First-principles data

At the r2SCAN meta-GGA level, BaPuN2 (space group P63/mmc, No. 194) shows a magnetisation of 0.65 T and a spin polarisation at Fermi level of 100 %.
At the r2SCAN meta-GGA level, Na2Au2Si (space group C2/c, No. 15) shows a reflectance (450 nm) of 53 %, a reflectance (550 nm) of 52 %, a reflectance (633 nm) of 52 % and a reflectance (650 nm) of 52 %.
At the r2SCAN shifted to the HSE06 gap level, ZnSnGe2O6 (space group C2/c, No. 15) shows an onset of direct absorption at 1 per μm of 3.43 eV, a calculated onset above band gap of 0.10 eV, an onset of direct absorption at 10 per μm of 3.97 eV, a direct absorption at 589 nm of 0.00 per μm and an efficiency of an ideal solar cell 0.5 μm thick by direct absorption of 1.5 %.
At the r2SCAN meta-GGA level, NaSr3NbO6 (space group R-3c) shows a field gradient Vzz (Na) of -1.52 ×10²¹ V/m², a field gradient's asymmetry (Na) of 0.00, a quadrupole coupling size (Na) of 3.83 MHz, a highest NQR line (Na) of 1.92 MHz, a field gradient Vzz (Sr) of -5.55 ×10²¹ V/m² and a field gradient's asymmetry (Sr) of 0.05.